Computed values

r²SCAN predicts that interfacial Sn in the Rh(111)/SiO<sub>2</sub>(0001) coincidence interface (crystalline SiO<sub>2</sub>, α-quartz structure, O-terminated) (0.81 nm² of interface per solute atom, surface cell ratio 13:4, relative rotation 13.9°, residual SiO<sub>2</sub> strain -1.5% / -1.5%) (remark: not checked against measurements; an idealized interface, with no sites tried inside the SiO2) has an impurity segregation energy from substitutional solution in bulk rhodium, energetically most favourable site (negative if bound) of -0.92 eV. PBEsol gives Co-doped Σ9 (114)[1-10] symmetric tilt grain boundary of fcc Rh (solute concentration at the boundary of 1 atom/1.23 nm²) (remark: the same calculation in r2SCAN missed its lab check) an impurity segregation energy from substitutional solution in bulk rhodium, energetically most favourable site (negative if bound) of -0.18 eV. r²SCAN gives Cl at the coincidence interface of Rh(111) with β-Si3N4(0001) (substituting for Rh 0.3 Å from the interface plane, one solute atom per 1.56 nm², matched at 25:3 surface cells, rotated by 30°, Si3N4 strained by 2% and 2%) (remark: not checked against measurements; an idealized interface, with no sites tried inside the Si3N4) an impurity segregation energy with respect to the substitutional position in bulk Rh (negative = attractive) of -1.94 eV. r²SCAN predicts that P at the coincidence interface of Rh(111) with N-terminated TiN(111) (substituting on the most compressed Rh site, one solute atom per 1.00 nm², matched at 16:13 surface cells, rotated by 13.9°, TiN strained by -0.4% and -0.4%) (remark: not checked against measurements; an idealized interface, with no sites tried inside the TiN) has an impurity segregation energy with respect to the substitutional position in bulk Rh (negative = attractive) of -1.01 eV.